1. V$_{3}$Cu [No. 65]: r²SCAN speed of sound (shear waves, polycrystal) 2.921 km s⁻¹, Debye temperature from elastic constants 418.1 K
2. Cs2MgZnSTe2 [Cm]: GGA-PBEsol speed of sound (shear waves, polycrystal) 1.599 km s⁻¹, Debye temperature from elastic constants 163.3 K
3. La$_{2}$MnO$_{2}$ [No. 139]: r²SCAN (remark: not the ground state; doubtful: it relaxed to a cell whose proportions differ from the given one's by over 8%) speed of sound (shear waves, polycrystal) 2.300 km s⁻¹, Debye temperature from elastic constants 261.5 K
4. ordered Hf$_{0.5}$Zr$_{0.5}$SnS$_{4}$ [No. 12]: GGA-PBEsol speed of sound (shear waves, polycrystal) 2.317 km s⁻¹, Debye temperature from elastic constants 269.0 K
5. CrPt$_{4}$ [No. 87]: GGA-PBEsol (remark: not the ground state) speed of sound (shear waves, polycrystal) 2.452 km s⁻¹, Debye temperature from elastic constants 335.7 K
6. BeGePAs [No. 24]: GGA-PBEsol speed of sound (shear waves, polycrystal) 3.732 km s⁻¹, Debye temperature from elastic constants 465.1 K
7. Cs2Sn2Br4ClI [Amm2]: GGA-PBEsol speed of sound (shear waves, polycrystal) 1.299 km s⁻¹, Debye temperature from elastic constants 128.8 K
8. BaSr3AsBiO [I4mm]: GGA-PBEsol speed of sound (shear waves, polycrystal) 2.191 km s⁻¹, Debye temperature from elastic constants 232.5 K
9. LaCuAs [No. 187]: GGA-PBEsol speed of sound (shear waves, polycrystal) 2.894 km s⁻¹, Debye temperature from elastic constants 346.9 K
10. ordered In$_{0.25}$Ga$_{0.75}$As$_{0.25}$Sb$_{0.75}$ [No. 6]: GGA-PBEsol speed of sound (shear waves, polycrystal) 2.200 km s⁻¹, Debye temperature from elastic constants 238.8 K
11. ordered SrSi$_{0.5}$Ge$_{0.5}$O$_{3}$ [No. 4]: r²SCAN speed of sound (shear waves, polycrystal) 2.809 km s⁻¹, Debye temperature from elastic constants 380.4 K
12. Ba$_{3}$Bi$_{4}$O$_{9}$ [No. 155]: r²SCAN speed of sound (shear waves, polycrystal) 1.689 km s⁻¹, Debye temperature from elastic constants 206.1 K
13. Al$_{6}$As$_{5}$Sb [No. 156]: GGA-PBEsol speed of sound (shear waves, polycrystal) 3.068 km s⁻¹, Debye temperature from elastic constants 353.5 K
14. ordered Ba$_{0.5}$Ca$_{0.5}$AgAs$_{0.75}$P$_{0.25}$ [No. 8]: PET-MAD-S 1.6 (machine-learned potential) speed of sound (shear waves, polycrystal) 2.323 km s⁻¹, Debye temperature from elastic constants 264.6 K
15. Pt2FePd5 [I4/mmm]: PET-OMat-S (machine-learned potential) speed of sound (shear waves, polycrystal) 2.107 km s⁻¹, Debye temperature from elastic constants 284.8 K
16. Ti$_{3}$Fe [No. 71]: GGA-PBEsol speed of sound (shear waves, polycrystal) 3.477 km s⁻¹, Debye temperature from elastic constants 475.3 K
17. Pd$_{2}$CoAu [No. 123]: HSE06 speed of sound (shear waves, polycrystal) 1.288 km s⁻¹, Debye temperature from elastic constants 176.4 K
18. B19 NbPt: GGA-PBEsol speed of sound (shear waves, polycrystal) 2.829 km s⁻¹, Debye temperature from elastic constants 374.1 K
19. HfVP [No. 189]: GGA-PBEsol speed of sound (shear waves, polycrystal) 3.292 km s⁻¹, Debye temperature from elastic constants 445.5 K
20. Sc$_{2}$In$_{3}$AlN$_{6}$ [No. 65]: GGA-PBEsol speed of sound (shear waves, polycrystal) 4.263 km s⁻¹, Debye temperature from elastic constants 624.3 K
21. ordered Mg$_{2}$Sn$_{0.25}$Ge$_{0.75}$ [No. 221]: GGA-PBEsol speed of sound (shear waves, polycrystal) 3.411 km s⁻¹, Debye temperature from elastic constants 397.4 K
22. FeRuSi$_{2}$ [No. 123]: PET-OMAD-S (machine-learned potential) speed of sound (shear waves, polycrystal) 3.831 km s⁻¹, Debye temperature from elastic constants 566.2 K
23. Ta$_{2}$AlCo$_{5}$ [No. 21]: PET-OMat-S (machine-learned potential) speed of sound (shear waves, polycrystal) 1.916 km s⁻¹, Debye temperature from elastic constants 277.3 K
24. Ag$_{4}$HfTe$_{3}$S [No. 8]: GGA-PBEsol speed of sound (shear waves, polycrystal) 1.551 km s⁻¹, Debye temperature from elastic constants 172.7 K
25. Eu$_{4}$AgAs [No. 65]: HSE06+D3(BJ) speed of sound (shear waves, polycrystal) 1.666 km s⁻¹, Debye temperature from elastic constants 174.0 K
26. CsRb$_{3}$TlBr$_{5}$ [No. 1]: HSE06 speed of sound (shear waves, polycrystal) 1.264 km s⁻¹, Debye temperature from elastic constants 119.6 K
27. YScW$_{10}$ [No. 12]: PET-MAD-S 1.6 (machine-learned potential) speed of sound (shear waves, polycrystal) 2.594 km s⁻¹, Debye temperature from elastic constants 335.1 K
28. Ta4SbAs7 [P1]: PET-MAD-S 1.6 (machine-learned potential) speed of sound (shear waves, polycrystal) 2.774 km s⁻¹, Debye temperature from elastic constants 344.4 K
29. In2AlGaTe4 [Cm]: PET-OMat-S (machine-learned potential) speed of sound (shear waves, polycrystal) 1.369 km s⁻¹, Debye temperature from elastic constants 140.2 K
30. Rh$_{2}$Ir [No. 71]: GGA-PBEsol speed of sound (shear waves, polycrystal) 3.505 km s⁻¹, Debye temperature from elastic constants 484.5 K
31. Cu$_{2}$CdGeTeSSe$_{2}$ [No. 8]: PET-MAD-S 1.6 (machine-learned potential) speed of sound (shear waves, polycrystal) 2.014 km s⁻¹, Debye temperature from elastic constants 234.7 K
32. Ir$_{6}$Pb$_{5}$Ge [No. 155]: SevenNet-0 (machine-learned potential) speed of sound (shear waves, polycrystal) 1.169 km s⁻¹, Debye temperature from elastic constants 143.4 K